W₄CoNi [R3̄m, #166]
functional: PBEsol
DOS near E_F (about ±0.2 eV): 1.088 states/eV per atom
DOS spin polarization near E_F: -4.11 %
maximum site-projected spin moment: 0.645 μ_B

Ta₄WC₅ [R3̄m, #166], +1.5% biaxial strain parallel to (0001)
functional: WC
DOS near E_F (about ±0.2 eV): 0.360 states/eV per atom

MnP-type NiSi [Pnma], -1.2% uniaxial strain along [001]
functional: r²SCAN
DOS near E_F (about ±0.2 eV): 0.243 states/eV per atom
ΔE vs. the undeformed cell: 0.679 meV per atom
tension-positive uniaxial stress: -1.788 GPa

Nd₂Zn₃Tl₃ [Pmmm, #47], -1.6% biaxial strain parallel to (010)
functional: PBE
DOS near E_F (about ±0.2 eV): 1.247 states/eV per atom
DOS spin polarization near E_F: 43.36 %
maximum site-projected spin moment: 3.168 μ_B
ΔE vs. the undeformed cell: 2.919 meV per atom
mean biaxial stress (tension positive): -1.208 GPa

TaPtAl₂ [Pmc2₁, #26], uniaxially strained by +1% along [001]
functional: PBEsol
DOS near E_F (about ±0.2 eV): 0.500 states/eV per atom
ΔE vs. the undeformed cell: 0.644 meV per atom
tension-positive uniaxial stress: 1.348 GPa

Sn2S2SeTe [P3m1]
functional: RPBE+D3
DOS near E_F (about ±0.2 eV): 0.236 states/eV per atom

Co₉Cu [Amm2, #38]
functional: r2SCAN+rVV10
DOS near E_F (about ±0.2 eV): 0.735 states/eV per atom
DOS spin polarization near E_F: -65.51 %
maximum site-projected spin moment: 1.943 μ_B

ordered Zr₀.₅Ti₀.₅VN₂ [P2/m, #10]
functional: SCAN
remark: doubtful
DOS near E_F (about ±0.2 eV): 0.514 states/eV per atom

Pt₂Al₃ [P6₃/mmc, #194], using the Pt₂Si₃ cell parameters
functional: PBE
DOS near E_F (about ±0.2 eV): 0.422 states/eV per atom

ordered InHf₀.₅Zr₀.₅Si [P3̄m1, #164], 6 GPa
functional: PBE
DOS near E_F (about ±0.2 eV): 0.673 states/eV per atom

CrTaSe4, sheet, +1.6% uniaxial strain along a shortest lattice vector
functional: PBEsol
DOS near E_F (about ±0.2 eV): 0.400 states/eV per atom
DOS spin polarization near E_F: 13.52 %
maximum site-projected spin moment: 2.527 μ_B
ΔE vs. the undeformed cell: 1.685 meV per atom
uniaxial membrane stress (negative in compression): 1.037 N/m

In₂Ga [P6̄2m, #189]
functional: PBE
DOS near E_F (about ±0.2 eV): 0.500 states/eV per atom